{"compound": "K₂PuO₂Cl₄", "space_group": "C2/m", "method": "HSE06", "calculated smallest valence-to-conduction band separation at the same k-point [eV]": 2.76}